DFT results

Pd3Au3Ag3In4Sn2 (R3) by r2SCAN+SOC → electronic DOS in a window of about ±0.4 eV centered on the Fermi energy 0.310 states/eV per atom
Ca2LaAlN (P4/mmm), neutral point defect Vac_Al, calculated in a cell of 30 atoms by r2SCAN+SOC → electronic DOS in a window of about ±0.4 eV centered on the Fermi energy 0.593 states/eV per atom
Nb3Mn5Co3Al (P3m1), neutral Nb-on-Mn antisite (next to 3 Co, 3 Mn and 6 Nb), 36-atom cell by DFT-PBEsol → electronic DOS in a window of about ±0.4 eV centered on the Fermi energy 1.171 states/eV per atom, spin polarisation near the Fermi level -1.60 %, highest spin moment of any atom 0.494 μB
WMo2Al (P42/mmc) by hybrid DFT (HSE06) → electronic DOS in a window of about ±0.4 eV centered on the Fermi energy 0.358 states/eV per atom, arithmetic mean of the Voigt and Reuss shear moduli 142.7 GPa, Young's modulus E in the Hill approximation 361.3 GPa, elastic constant C11 495.4 GPa, elastic constant C12 146.9 GPa, elastic constant C13 126.4 GPa
Pt2CuAl (I4/mmm), neutral Cu vacancy, 32-atom cell by r2SCAN+SOC → electronic DOS in a window of about ±0.4 eV centered on the Fermi energy 0.273 states/eV per atom
Pd2InS3 (P-3m1) by HSEsol → electronic DOS in a window of about ±0.4 eV centered on the Fermi energy 0.334 states/eV per atom
cobalt distannide (I4/mcm) by DFT (LDA) → electronic DOS in a window of about ±0.4 eV centered on the Fermi energy 0.565 states/eV per atom
SrInBi2 (P4/mmm), neutral In interstitial, 32-atom cell by GAM → electronic DOS in a window of about ±0.4 eV centered on the Fermi energy 0.485 states/eV per atom
Sc2Zn (Pnma) by r2SCAN-L → electronic DOS in a window of about ±0.4 eV centered on the Fermi energy 0.809 states/eV per atom
UCuSb2 (P4/nmm), point defect Co_Cu, 1 out of 8 by rVV10 (remark: doubtful) → electronic DOS in a window of about ±0.4 eV centered on the Fermi energy 1.271 states/eV per atom, spin polarisation near the Fermi level 72.82 %, net spin magnetic moment per cell 17.36 μB, highest spin moment of any atom 2.089 μB
RhCu2In (P4/mmm) by hybrid DFT (HSE06) → electronic DOS in a window of about ±0.4 eV centered on the Fermi energy 0.197 states/eV per atom
BaSr2Au3O6 (C2/m) by WC → electronic DOS in a window of about ±0.4 eV centered on the Fermi energy 1.059 states/eV per atom, ΔH_mix relative to BaAuO2 (R-3m) and SrAuO2 (R-3m) 1.245 meV per atom
Ba6AgN (R-3), neutral point defect Vac_Ba, calculated in a cell of 32 atoms by hybrid DFT (HSE06) → electronic DOS in a window of about ±0.4 eV centered on the Fermi energy 0.880 states/eV per atom
Sr2Rh4NiSb3 (C222), point defect Ag_Rh (site 2 of 3), 1 out of 12 by HISS → electronic DOS in a window of about ±0.4 eV centered on the Fermi energy 0.437 states/eV per atom, spin polarisation near the Fermi level 6.42 %, net spin magnetic moment per cell 5.453 μB, highest spin moment of any atom 1.003 μB
VB (Pnma) by hybrid DFT (HSE06) → electronic DOS in a window of about ±0.4 eV centered on the Fermi energy 0.186 states/eV per atom, arithmetic mean of the Voigt and Reuss shear moduli 263.3 GPa, Young's modulus E in the Hill approximation 613.4 GPa, isotropic Poisson ratio (VRH) 0.165, longitudinal sound speed in the polycrystalline material 10.63 km s⁻¹, transverse sound velocity vt of the polycrystalline aggregate 6.735 km s⁻¹
Hf2PdGe2 (P4/mbm), In substituting for Ge, 1 in 12 by WC → electronic DOS in a window of about ±0.4 eV centered on the Fermi energy 0.434 states/eV per atom
Hf5In3 (Cmmm), neutral point defect Vac_Hf (site 2 of 3), calculated in a cell of 32 atoms by HISS → electronic DOS in a window of about ±0.4 eV centered on the Fermi energy 0.614 states/eV per atom
Mg4Y5Ag (P4/mmm), point defect La_Y (site 3 of 3), 1 out of 20 by DFT-PBEsol → electronic DOS in a window of about ±0.4 eV centered on the Fermi energy 1.018 states/eV per atom
phi-AgIn2 (I4/mcm), point defect Na_In, 1 out of 16 by hybrid DFT (HSE06) → electronic DOS in a window of about ±0.4 eV centered on the Fermi energy 0.341 states/eV per atom
Ti3NbMoAl3 (P4mm) by DFT-PBEsol → electronic DOS in a window of about ±0.4 eV centered on the Fermi energy 0.971 states/eV per atom
TiMo3N4 (P63/mmc) by rVV10 → electronic DOS in a window of about ±0.4 eV centered on the Fermi energy 0.458 states/eV per atom
Zr2CuAs4 (P-4m2), neutral point defect Vac_Cu, calculated in a cell of 28 atoms by DFT-PBEsol → electronic DOS in a window of about ±0.4 eV centered on the Fermi energy 0.269 states/eV per atom
Hf2TiTe6 (P-3m1) by HSE06+D3(BJ) → electronic DOS in a window of about ±0.4 eV centered on the Fermi energy 0.202 states/eV per atom
MgTi2C (R-3m), point defect N_C, 1 out of 7 by DFT-PBEsol → electronic DOS in a window of about ±0.4 eV centered on the Fermi energy 0.624 states/eV per atom
Zr8CN7 (P4/mmm), neutral point defect Vac_N (site 1 of 4), calculated in a cell of 32 atoms by DFT (r2SCAN) → electronic DOS in a window of about ±0.4 eV centered on the Fermi energy 0.331 states/eV per atom
VSb2Se4 (P-1), point defect Mo_V (site 1 of 2), 1 out of 4 by hybrid DFT (HSE06) → electronic DOS in a window of about ±0.4 eV centered on the Fermi energy 0.130 states/eV per atom, spin polarisation near the Fermi level -24.23 %, net spin magnetic moment per cell 11 μB, highest spin moment of any atom 2.688 μB
ditantalum silicide (Pnma) by DFT-PBEsol → electronic DOS in a window of about ±0.4 eV centered on the Fermi energy 0.361 states/eV per atom
Sc3Pd2 (R-3) by r2SCAN+SOC → electronic DOS in a window of about ±0.4 eV centered on the Fermi energy 1.012 states/eV per atom
W2Mo8Cr (C2/m) by r2SCAN+rVV10 → electronic DOS in a window of about ±0.4 eV centered on the Fermi energy 0.587 states/eV per atom
Mg3AgZn8 (P3m1), neutral Zn vacancy (site 2 of 4), 36-atom cell by HSEsol → electronic DOS in a window of about ±0.4 eV centered on the Fermi energy 0.204 states/eV per atom
ZrTiZnGa (F222) by DFT (r2SCAN) → electronic DOS in a window of about ±0.4 eV centered on the Fermi energy 0.718 states/eV per atom
Ba2MgPtO6 (Fm-3m), point defect Sn_Mg, 1 out of 4 by DFT-PBEsol → electronic DOS in a window of about ±0.4 eV centered on the Fermi energy 0.582 states/eV per atom